Calculated properties

Calculations on a Ga atom (bonded to 5 O at 1.89 to 2.12 Å) in a-In–Ga–Zn–O with cation ratio In:Ga:Zn = 1:2:1 (defect-free, melt-quenched sample 1) with r²SCAN (remark: such values missed their lab check; a learned potential made the glass) yield a ⁷¹Ga quadrupolar coupling constant C_Q of -17.9 MHz and an electric field gradient asymmetry parameter of 0.41.
With r2SCAN with HSE06 band edges, we obtain for Hf-site Gd in monoclinic HfO₂ [P2₁/c, monoclinic] (remark: this method missed its lab check) a max. stable charge state q of 1 e and a lowest stable defect charge state of -1 e.
Calculations on W substituting for Hf at the 180° domain wall on (010) in ferroelectric orthorhombic (Pca2_1) HfO₂ (locally Pbca wall with tetragonal-mode reversal but no polar-layer shift, moving with O going through the metal plane, one q = +2 defect per 53 Å² of wall, located at (0, 0, 0) in the non-polar parent cell) with LDA on r2SCAN+rVV10 geometries (remark: not checked against measurements; uncorrected for its images' field, which can attract the wall) yield a ΔE‡ of the domain-wall step through the defect, easier direction of 1.045 eV, an energy barrier for the domain wall to step through the defect in the harder direction of 1.058 eV, an overall barrier to wall passage through the defect, lower-barrier direction of 1.110 eV and an overall activation energy for the domain wall to cross the defect, harder direction of 1.111 eV.
With r²SCAN, we obtain for the screw-oriented perfect dislocation in cubic Si [Fd3̄m, cubic] (Burgers vector 1/2⟨110⟩, line along ⟨110⟩, core structure: shuffle set, in the middle of a six-membered ring, dipole array with cores 19 Å apart) (remark: not checked against measurements) a shortest Si–Si bond in the dislocation core of 2.28 angstrom and a d_max(Si–Si) at the core of 2.54 angstrom.
Calculations on wurtzite-structure AlN containing 4.17 at.% boron and 4.17 at.% lutetium relative to total cations (cell and ions relaxed to zero stress, single Al₄₄B₂Lu₂N₄₈ SQS cell) with GGA-PBEsol (remark: not checked against measurements) yield an a-axis lattice constant of 3.115 angstrom and a unit-cell parameter c of 4.976 angstrom.
Calculations on the band of the antisymmetric N-H stretch of weakly hydrogen-bonded NH2 bonded to Si (one mode per cell) at the reacting site before the step N-H* + SiMe3(NMe2) → N-SiMe3* + HNMe2 on α-cristobalite SiO₂(101) slab bearing 4.9 NH₂ per square nanometer of surface (cell covering 1.6 square nanometres) with rev-vdW-DF2 (remark: not checked against measurements; one of several forms of this termination) yield an infrared intensity per cell for polarization perpendicular to the surface of 6.1 km/mol.
With r2SCAN ΔSCF on r2SCAN+rVV10 geometries, we obtain for an N atom (bonded to 2 H and N; donating an H bond to N) of intact adsorbed N2H4 on amorphous Si₃N₄ bearing 4.3 NH₂ groups and 4.3 NH groups per square nanometer (coverage = 0.86/nm2) (remark: not checked against measurements; one small patch, and a learned potential made the glass; the surface is metastable, as it has a lower form) a N 1s XPS chemical shift referenced to the N atom bonded to N and 2 H in the free N₂H₄ molecule of -1.48 eV, a ΔBE_initial-state(N 1s) vs. N bonded to 2 H and N in N₂H₄(g) of 0.26 eV and a final-state contribution to the N 1s core-level shift relative to N bonded to 2 H and N in gas-phase N₂H₄ of -1.74 eV.
With RPBE//rev-vdW-DF2, we obtain for the reaction Al(CH3CH(CH2)CH3)(acac)* → Al(acac)* + CH3CH(CH2)CH3* on Al-terminated θ-CuAl2(001) (acac: acetylacetonate) an activation energy (E_a) relative to the adsorbed reactant state of 1.23 eV.
Calculations on the Nb adatom on Al/Nb-terminated D022 Al3Nb(112) (ideal bulk-truncated surface) with GGA-PBEsol (remark: the same calculation in r2SCAN missed its lab check on pure metals' adatoms; its lowest form is Nb on Al's site plus Al adatom; a lower path may exist; uses lower magnetic states in which it wasn't relaxed) yield an E_saddle (⊥ [111̄], relative to the unreconstructed defect) of 0.71 eV.
With r²SCAN, we obtain for am-Cu₅₀Ta₅₀ (NM calculation, pair cutoffs r_i + r_j + 0.45 Å from covalent radii) (remark: a learned potential made the glass) an average Cu-Cu CN of 5.39, a N_Cu-Ta (mean number of Ta around Cu) of 6.03, a N_Ta-Cu (mean number of Cu around Ta) of 6.03 and an average Ta-Ta CN of 8.28.
With r2SCAN+rVV10 with HSE06 band edges, we obtain for Mo-site K in 2H-MoS₂ [P6₃/mmc, hexagonal] (remark: not converged with the cell's size) a charge-state transition level (0/-) referenced to the VBM of 0.37 eV and a charge-state transition level (0/-) under the CBM of 1.10 eV.
With r2SCAN + spin-orbit coupling + Boltzmann transport with a constant mean free path, we obtain for cubic Bi₃Ba [Pm3̄m, cubic] (geometry optimized at the r²SCAN level) (remark: the same calculation in r2SCAN missed its lab check; without dispersion, so weakly bound layers or chains may lie too far apart; the lattice has imaginary phonons at 295 K in one or more functionals) a n_H(295 K) from the magnitude of the mean Hall coefficient of 1.36 ×10²² cm⁻³ and a carrier Hall mobility normalised to a mean free path of 1 nm at 295 K of 2.51 cm²/(V s).
With ωB97M-V/C-PCM//B3LYP-D4, we obtain for the aqueous cleavage of the B-O bond of [B(OH)3-OSiH3]⁻ (a cluster model of borosilicate glass) by acid hydrolysis with H3O⁺ (microsolvated by 3 additional H2O, c(etchant) = 1 mol/L, dissociative path) (remark: this method missed its lab check) a Gibbs free energy of the reactant complex relative to the separated reactants at 25 °C of -47.0 kJ mol⁻¹, a Gibbs energy of the first transition state relative to the separated reactants (B-O breaks, 25 °C) of -26.9 kJ/mol, a Gibbs free energy of the intermediate (bond cleaved, nothing in its place) relative to the separated reactants at 25 °C of -62.3 kJ mol⁻¹, a ΔG_TS2 relative to the free reactants (B-O bond forming, T = 25 °C) of -28.1 kJ mol⁻¹ and a ΔG_PC relative to isolated reactants (T = 25 °C) of -26.1 kJ mol⁻¹.
Calculations on an O atom (bonded to 1 In, 1 Ga and 1 Zn; 2.55 Å from the defect) at interstitial H (charge -1; as H on metal; nearest metals Zn at 1.6 Å, Ga at 1.9 Å, Zn at 2.7 Å, Zn at 3.0 Å and Zn at 3.6 Å) in non-crystalline InGaZnO₄ with r²SCAN (remark: not checked against measurements; a learned potential made the glass; usually not the lowest form at this charge; without the cell's charged background, about 0.2 eV higher per unit of positive charge; with the core hole its sign may differ) yield an initial-state O 1s core-level shift (CLS) from the mean O binding energy in the defect-free film of -0.25 eV and an initial-state contribution to the O 1s binding energy shift, referenced to the same atom with no defect present of -0.25 eV.
Calculations on Si(OEt)4 adsorbed on TiN(111), with a full layer of NH in the places of the next N (undissociated, 0.68 molecules/nm²) with r2SCAN+rVV10 (remark: an idealized termination) yield a net QTAIM charge of the adsorbate of -0.02 e and an adsorption-induced work function change of -0.15 eV.
Calculations on the reaction O-H* + MoO2Cl2 → O-MoO2Cl* + HCl at a full inhibitor layer of butanethiol (bound by BuSH + OH* → C4H9S* + H2O; 3.0 per nm²) on hydroxylated m-ZrO₂(1̄11), bridging OH coverage 4.5 nm⁻² (1.33 nm² supercell, gas pressure 10 Pa) with transition-state theory on HSE06-D3(BJ)//r2SCAN+rVV10 (remark: not checked against measurements; from a constrained structure, not a true saddle; the products lie above the transition state; with estimated vibrations) yield a log10 of the reaction probability at 400 °C of 0.0.